First-principles data

Formula, Symmetry, Method, Result
Tl2CdGeS4, I-42m, r²SCAN+rVV10, bulk over shear modulus 2.52; longitudinal sound speed 3.00 km/s; transverse sound speed 1.53 km/s; mean sound speed 1.71 km/s; Debye temperature 176 K; minimum lattice thermal conductivity 0.40 W/(m K)
Ti2RhAu6, C2/m, r²SCAN, net moment 0.01 μB/atom